DFT results

formula, theory, remark, single-path rate of place exchange between adatom and surface atom at 25 °C [s⁻¹], single-path rate of place exchange between adatom and surface atom at 100 °C [s⁻¹], single-path rate of place exchange between adatom and surface atom at 250 °C [s⁻¹], single-path rate of place exchange between adatom and surface atom at 400 °C [s⁻¹]
isolated W adatom on Cu(111) with 25% Mg in the top layer, transition-state theory on PBEsol with r²SCAN+rVV10's prefactor, "not checked against measurements; functionals disagree on its spin; the added element's arrangement is assumed; the prefactor is assumed, and may be tenfold off", 0.49, 180, 140000, 5.9e+06